First-principles data

Crystal & Case & Method & Remark & Adsorption energy prior to reaction, negative for binding [eV] \\
\hline
dried amorphous SiO2, with strained, exposed Si and 1.4 free OH per nm² & reaction O-H* + SiMe3(NMe2) → O-SiMe3* + HNMe2 (first ligand exchange), 1.45 nm² cell & ωB97M-V//r²SCAN+rVV10 & not checked against measurements; a more strongly bound state lies off this path; one patch of a glass that a learned potential made & -1.02 \\
clean Si(001)-(2×1) terraces separated by rebonded SB steps & reaction Si2H6(g) → Si2H5* + H* (dissociative adsorption) at two neighbouring rebonded atoms at a step's foot (bare Si and bare Si), 4.73 nm² slab cell & HSE06-D3(BJ)//r²SCAN+rVV10 & not checked against measurements; other bonds change too; the steps were kept buckled, though a level form with spins is lower in some methods & -0.94 \\